First-principles data

Within HSE06, DyIrSi3 [I4mm, tetragonal] is found to have a density of states N(E) averaged over approximately EF ± 0.2 eV of 0.211 states/eV per atom, a spin polarisation in the vicinity of the Fermi level of -1.56 % and a largest local spin magnetic moment μ_spin of 5.023 μB. Measurements on it find an ordered moment of 8.7 μB (for Dy, average moment, incommensurate modulated structure, 161Dy Mossbauer).

Hf2VW [Fm-3m, cubic] (on the lattice of Nb2VW) was studied in HSE06, where its density of states N(E) averaged over approximately EF ± 0.2 eV equals 0.771 states/eV per atom, its spin polarisation in the vicinity of the Fermi level equals 12.78 % and its largest local spin magnetic moment μ_spin equals 2.480 μB.

Within r²SCAN+SOC, PtNiSi [P3m1, trigonal] is found to have a density of states N(E) averaged over approximately EF ± 0.2 eV of 0.369 states/eV per atom.

YCu2Sn [I4/mmm, tetragonal] (on the lattice of YRh2Sn) was studied in r2SCAN, where its density of states N(E) averaged over approximately EF ± 0.2 eV equals 0.321 states/eV per atom, its ⟨vF⟩ equals 7.581 10⁵ m/s, its direction-averaged Drude plasma frequency equals 5.654 eV, its basal-plane Drude plasma energy ħω_p equals 5.728 eV, its Drude plasma energy ħω_p along the c axis equals 5.502 eV and its ρ0λ averaged over transport directions equals 13.10 10⁻¹⁶ Ω m².

Within PBEsol, Ti2VPt [P4/mmm] (on the lattice of Hf2VPt) is found to have a density of states N(E) averaged over approximately EF ± 0.2 eV of 1.181 states/eV per atom, a ⟨vF⟩ of 3.025 10⁵ m/s, a direction-averaged Drude plasma frequency of 4.695 eV, a basal-plane Drude plasma energy ħω_p of 5.127 eV, a Drude plasma energy ħω_p along the c axis of 3.683 eV and a ρ0λ averaged over transport directions of 8.618 10⁻¹⁶ Ω m².

Pd7Co [Fm-3m, cubic] was studied in HSE06, where its density of states N(E) averaged over approximately EF ± 0.2 eV equals 0.485 states/eV per atom, its spin polarisation in the vicinity of the Fermi level equals -67.28 % and its largest local spin magnetic moment μ_spin equals 2.586 μB.

Within HSE06, Mo4C3 [R3m, rhombohedral] is found to have a density of states N(E) averaged over approximately EF ± 0.2 eV of 0.379 states/eV per atom.

Within PBEsol, Ti5Nb [P-62m] is found to have a density of states N(E) averaged over approximately EF ± 0.2 eV of 1.500 states/eV per atom.